1. aqueous cleavage of the Si-N bond of Si(OPO(OH)2)(OH)2-NHSiH3 (a cluster model of nitride in phosphoric acid) by water (helped by NH3), associative alternative to the lowest reaction path identified, at 1 M etchant with 3 more explicit waters: ωB97M-V/C-PCM//B3LYP-D4 (remark: this method missed its lab check; ωB97M-V's Si-N barriers are far below those from measured etch rates) Gibbs free energy barrier at 25 °C (largest rise from the reactants or any preceding minimum) 62.4 kJ/mol
2. neutral Si–N hydrolysis of Si(OH)₃-NHSiH₃ (Si3N4 cluster model) in water, alternative associative route rather than the lowest found, in neat water with 4 additional explicit waters: PBE0-D3(BJ)/SMD//B3LYP-D4 (remark: this method missed its lab check; ωB97M-V's Si-N barriers are far below those from measured etch rates) Gibbs free energy barrier at 25 °C (largest rise from the reactants or any preceding minimum) 85.0 kJ/mol
3. oxidative attack of aqueous HO₂⁻ on the Si–Ge bond of the Si(GeH₃)(SiH₃)(OH)–GeH₃ cluster model of SiGe, multistep oxidation in 1 M etchant with 3 extra explicit solvent waters: PBE0-D3(BJ)/SMD//B3LYP-D4 (remark: this method missed its lab check; ωB97M-V's barriers for Ge and SiGe are far above those from measured etch rates) Gibbs free energy barrier at 25 °C (largest rise from the reactants or any preceding minimum) 42.8 kJ/mol, log10 of the Eyring rate constant per bond (s⁻¹) at 25 °C and 1 M etchant 5.3
4. aqueous reaction of water with the SiCN model cluster SiF₃-N(CH₃)₂ that breaks the Si–N bond, +3 explicit H2O, pure H2O, associative: ωB97M-V/C-PCM//B3LYP-D4 (remark: this method missed its lab check; ωB97M-V's Si-N barriers are far below those from measured etch rates) Gibbs free energy barrier at 25 °C (largest rise from the reactants or any preceding minimum) 42.2 kJ/mol, lg(k/s⁻¹) per bond from Eyring theory in pure H2O at 25 °C 5.4
5. the aqueous cleavage of the Ge-H bond of GeH2(GeH3)-H (a cluster model of germanium) by NH2O⁻, 3 further explicit waters, etchant at 1 mol/L, associative path: LC-ωPBE-D3(BJ)/SMD//B3LYP-D4 (remark: this method missed its lab check; ωB97M-V's barriers for Ge and SiGe are far above those from measured etch rates) Gibbs free energy barrier at 25 °C (largest rise from the reactants or any preceding minimum) 127.2 kJ/mol, log10 of the Eyring rate constant per bond (s⁻¹) at 25 °C and 1 M etchant -9.5
6. aqueous oxidation of the Si-Si bond of SiH(NH2)2-SiH3 (a cluster model of silicon-rich nitride) by H2O2, 3 additional explicit water molecules, 1 M etchant, stepwise oxidation, alternative to the lowest pathway found: ωB97M-V/C-PCM//B3LYP-D4 (remark: this method missed its lab check) Gibbs free energy barrier at 25 °C (largest rise from the reactants or any preceding minimum) 76.0 kJ/mol
7. aq. H₂O₂ oxidation of In(OH)₂(H₂O)-PH₂ (In-P bond, InP cluster model), multistep oxidation in 1 M etchant with 6 extra explicit solvent waters: LC-ωPBE-D3(BJ)/SMD//B3LYP-D4 (remark: this method missed its lab check; the metal has fewer neighbors than in many solids, so may react far more easily than its film; the metal may hold too few waters; ωB97M-V's barriers on metals are below measured ones) Gibbs free energy barrier at 25 °C (largest rise from the reactants or any preceding minimum) 149.1 kJ/mol, log10 of the Eyring rate constant per bond (s⁻¹) at 25 °C and 1 M etchant -13.3
8. H₃PO₄-facilitated water attack on cluster-modeled SiCN (Si(OH)₃-N(CH₃)SiH₃) with Si-N bond rupture in an aqueous medium, plus 3 explicit H2O, etchant conc. 1 M, proceeding associatively: ωB97M-V/C-PCM//B3LYP-D4 (remark: this method missed its lab check; another of the molecules may react from a side branch more easily; ωB97M-V's Si-N barriers are far below those from measured etch rates) Gibbs free energy barrier at 25 °C (largest rise from the reactants or any preceding minimum) 33.2 kJ/mol, log10 of the Eyring rate constant per bond (s⁻¹) at 25 °C and 1 M etchant 7.0
9. aqueous reaction of water with the SiGe model cluster Ge(SiH₃)(OH)₂-SiH₃ that breaks the Ge–Si bond, adduct-free direct route in pure H₂O, 6 explicit waters in addition to the reactants: PBE0-D3(BJ)/SMD//B3LYP-D4 (remark: this method missed its lab check; ωB97M-V's barriers for Ge and SiGe are far above those from measured etch rates) Gibbs free energy barrier at 25 °C (largest rise from the reactants or any preceding minimum) 141.9 kJ/mol, lg(k/s⁻¹) per bond from Eyring theory in pure H2O at 25 °C -12.1
10. NH₃-facilitated reaction of water with Si(SiH₃)₂(OH)-SiH₃ (a silicon cluster model) that breaks the Si–Si bond in aqueous solution, explicit solvation by 3 extra waters, 1 molar etchant, direct channel, not via an adduct: ωB97M-V/SMD//B3LYP-D4 (remark: this method missed its lab check) Gibbs free energy barrier at 25 °C (largest rise from the reactants or any preceding minimum) 65.8 kJ/mol, log10 of the Eyring rate constant per bond (s⁻¹) at 25 °C and 1 M etchant 1.3, log10 k_Eyring (second order, per bond, k in L mol⁻¹ s⁻¹, dilute limit, 25 °C) 1.3
11. NH₄⁺-assisted cleavage by F⁻ of the Si–Ge bond in a SiH(GeH₃)(OH)-GeH₃ cluster representing SiGe in water, 3 additional explicit water molecules, 1 M preassociated etchant, associative pathway: LC-ωPBE-D3(BJ)/SMD//B3LYP-D4 (remark: this method missed its lab check; ωB97M-V's barriers for Ge and SiGe are far above those from measured etch rates) Gibbs free energy barrier at 25 °C (largest rise from the reactants or any preceding minimum) 67.1 kJ/mol, log10 of the per-bond transition state theory rate in s⁻¹ at 25 °C with 1 M preformed etchant complex 1.0
12. H₃PO₄ attack on Si(OH)₃-OH in water with cleavage of the Si-O bond, plus 6 explicit H2O, etchant conc. 1 M, proceeding associatively: r²SCAN-D4/SMD//B3LYP-D4 (remark: this method missed its lab check) Gibbs free energy barrier at 25 °C (largest rise from the reactants or any preceding minimum) 58.9 kJ/mol, log10 of the Eyring rate constant per bond (s⁻¹) at 25 °C and 1 M etchant 2.5
13. Si-O scission by OH⁻(aq) in SiF₃-OGa(OH)₂(H₂O) (Ga silicate cluster), plus 3 explicit H2O, etchant conc. 1 M, proceeding associatively: ωB97M-V/SMD//B3LYP-D4 (remark: this method missed its lab check; the vibrations don't confirm a saddle; the metal has fewer neighbors than in many solids, so may react far more easily than its film; the metal may hold too few waters; forms with a further bridge, which can be much lower, were left out) Gibbs free energy barrier at 25 °C (largest rise from the reactants or any preceding minimum) 34.9 kJ/mol, log10 of the Eyring rate constant per bond (s⁻¹) at 25 °C and 1 M etchant 6.7
14. HF₂⁻-induced Si–Si cleavage of SiH₂(SiH₃)-SiH₃ in water (cluster model for Si), plus 6 explicit H2O, etchant conc. 1 M, proceeding directly with no adduct on a path other than the lowest found: r²SCAN-D4/SMD//B3LYP-D4 (remark: this method missed its lab check; rough, as a constrained structure stands in for a saddle) Gibbs free energy barrier at 25 °C (largest rise from the reactants or any preceding minimum) 119.6 kJ/mol
15. aqueous cleavage of the Si-O bond of Si(OH)-O at a corner of the cube Si8O12, whose other corners bear H (a cluster model of SiO2) by F⁻, plus 3 explicit H2O, etchant conc. 1 M, proceeding associatively: PBE0-D3(BJ)/SMD//B3LYP-D4 (remark: this method missed its lab check) Gibbs free energy barrier at 25 °C (largest rise from the reactants or any preceding minimum) 67.7 kJ/mol, log10 of the Eyring rate constant per bond (s⁻¹) at 25 °C and 1 M etchant 0.9
16. neutral Si–N hydrolysis of Si(NH₂)₃-NH₂ (Si3N4 cluster model) in water, 1 further explicit water, in pure water, an alternative to the lowest path found, associative path: LC-ωPBE-D3(BJ)/SMD//B3LYP-D4 (remark: this method missed its lab check; ωB97M-V's Si-N barriers are far below those from measured etch rates) Gibbs free energy barrier at 25 °C (largest rise from the reactants or any preceding minimum) 91.3 kJ/mol